## O5 Se2 Zn1 (C2/c)
r2SCAN results
mean Bader effective charge Q$_{B}$ of Zn: 1.46 e
mean Bader effective charge Q$_{B}$ of Se: 2.09 e
mean Bader effective charge Q$_{B}$ of O: -1.13 e

## Cs5Tl9 (P-62m)
r2SCAN results
mean Bader effective charge Q$_{B}$ of Cs: 0.66 e
mean Bader effective charge Q$_{B}$ of Tl: -0.37 e

## SrCaSn(PO4)2 (P21/m)
r2SCAN results
mean Bader effective charge Q$_{B}$ of Sr: 1.71 e
mean Bader effective charge Q$_{B}$ of Ca: 1.65 e
mean Bader effective charge Q$_{B}$ of Sn: 1.43 e
mean Bader effective charge Q$_{B}$ of P: 3.85 e
mean Bader effective charge Q$_{B}$ of O: -1.56 e

## Pa2 Pu1 S6 (C2/m)
r²SCAN+rVV10 results
mean Bader effective charge Q$_{B}$ of Pa: 2.30 e
mean Bader effective charge Q$_{B}$ of Pu: 1.84 e
mean Bader effective charge Q$_{B}$ of S: -1.07 e

## Ba1 Mg1 Sr1 (I4mm)
r2SCAN results
mean Bader effective charge Q$_{B}$ of Ba: 0.75 e
mean Bader effective charge Q$_{B}$ of Sr: 0.74 e
mean Bader effective charge Q$_{B}$ of Mg: -1.49 e

## C$_{5}$H$_{7}$ClN$_{2}$NiO$_{4}$ (Pna2$_{1}$)
r²SCAN+rVV10 results
mean Bader effective charge Q$_{B}$ of Ni: 1.31 e
mean Bader effective charge Q$_{B}$ of C: 0.81 e
mean Bader effective charge Q$_{B}$ of O: -1.24 e
mean Bader effective charge Q$_{B}$ of N: -1.30 e
mean Bader effective charge Q$_{B}$ of H: 0.41 e
mean Bader effective charge Q$_{B}$ of Cl: -0.71 e

## Hf4 N2 Sn1 Zn1 (P$\bar{6}$m2)
r2SCAN results
mean Bader effective charge Q$_{B}$ of Hf: 1.53 e
mean Bader effective charge Q$_{B}$ of Zn: -1.14 e
mean Bader effective charge Q$_{B}$ of Sn: -0.98 e
mean Bader effective charge Q$_{B}$ of N: -2.01 e

## Co1 Ni14 Pt1 (Amm2)
r2SCAN results
mean Bader effective charge Q$_{B}$ of Co: 0.31 e
mean Bader effective charge Q$_{B}$ of Ni: 0.03 e
mean Bader effective charge Q$_{B}$ of Pt: -0.74 e

## Ga5 Mg4 (C2/m)
r2SCAN results
mean Bader effective charge Q$_{B}$ of Mg: 1.51 e
mean Bader effective charge Q$_{B}$ of Ga: -1.21 e

## F3 O3 Rb3 Te1 (R3)
r2SCAN results
mean Bader effective charge Q$_{B}$ of Rb: 0.90 e
mean Bader effective charge Q$_{B}$ of Te: 3.43 e
mean Bader effective charge Q$_{B}$ of O: -1.27 e
mean Bader effective charge Q$_{B}$ of F: -0.77 e

## Ag4 Br1 F3 (Cmmm)
r2SCAN results
mean Bader effective charge Q$_{B}$ of Ag: 0.68 e
mean Bader effective charge Q$_{B}$ of Br: -0.44 e
mean Bader effective charge Q$_{B}$ of F: -0.76 e

## K$_{2}$HgCl$_{4}$·H$_{2}$O (Pbam)
r2SCAN results
mean Bader effective charge Q$_{B}$ of K: 0.87 e
mean Bader effective charge Q$_{B}$ of Hg: 0.92 e
mean Bader effective charge Q$_{B}$ of O: -1.24 e
mean Bader effective charge Q$_{B}$ of H: 0.59 e
mean Bader effective charge Q$_{B}$ of Cl: -0.65 e

## HfTiZn3 (Cmcm)
r2SCAN results
mean Bader effective charge Q$_{B}$ of Hf: 1.32 e
mean Bader effective charge Q$_{B}$ of Ti: 1.02 e
mean Bader effective charge Q$_{B}$ of Zn: -0.78 e

## C$_{10}$H$_{11}$ClN$_{2}$OS (P$\bar{1}$)
r²SCAN+rVV10 results
mean Bader effective charge Q$_{B}$ of C: 0.26 e
mean Bader effective charge Q$_{B}$ of H: 0.15 e
mean Bader effective charge Q$_{B}$ of O: -1.23 e
mean Bader effective charge Q$_{B}$ of N: -1.33 e
mean Bader effective charge Q$_{B}$ of S: -0.02 e
mean Bader effective charge Q$_{B}$ of Cl: -0.31 e

## Al1 Au3 Sc1 (C2/m)
r2SCAN results
mean Bader effective charge Q$_{B}$ of Sc: 1.67 e
mean Bader effective charge Q$_{B}$ of Au: -1.09 e
mean Bader effective charge Q$_{B}$ of Al: 1.61 e

## Tl2LaP2S7 (C2/m)
r²SCAN+rVV10 results
mean Bader effective charge Q$_{B}$ of Tl: 0.70 e
mean Bader effective charge Q$_{B}$ of La: 1.96 e
mean Bader effective charge Q$_{B}$ of P: 1.53 e
mean Bader effective charge Q$_{B}$ of S: -0.92 e